Simulation summary

W₃B₂ in Cmmm; PBEsol; net magnetic moment μ 0.00 μB/atom
Y₃MgZn₄ in P4/mmm; r²SCAN+rVV10; net magnetic moment μ 0.00 μB/atom
BaCu₈Mg₂V₆O₂₆ in Pm; r²SCAN+U; net magnetic moment μ 0.00 μB/atom
ScBr3 in R-3; r²SCAN+rVV10; net magnetic moment μ 0.00 μB/atom